First-principles data

formula  space group  functional  calculated band gap [eV]
ScGa3O6  Cm  WC  2.72